DFT results

| crystal | case | functional | remark | thermodynamic transition level ε(0/-1) relative to the 4H-SiC valence band maximum [eV] | ε(0/-1) relative to the conduction band minimum of 4H-SiC, measured downward [eV] | 0/-1 trap level above the valence band edge of amorphous SiO2 [eV] | Ec − E(0/-1), amorphous SiO2 [eV] |
|---|---|---|---|---|---|---|---|
| near-interface C interstitial in nitrided SiO2/4H-SiC on the polar faces | 1.8 Å into the amorphous SiO2 from interface 1, the Si face, (0001), of 4H-SiC against nitrided SiO2, bonded to 1 C + 1 H at charge +2, bonded to 1 C + 2 Si at charge -2 | HSE | one site in one model; one charge is only metastable; the defect moves or rebonds away from this site; this method missed its lab check | 3.24 | -0.10 | 5.78 | 1.69 |